DFT results

amorphous SiO2 with 4.1 OH groups/nm², intact adsorbed HexSH, surface concentration Γ = 0.69 nm⁻² / r2SCAN on r2SCAN+rVV10 geometries (remark: one small patch, and a learned potential made the glass; the surface is metastable, as it has a lower form) / change in the vacuum energy level from the adsorbate-free to the adsorbate-covered surface 0.16 eV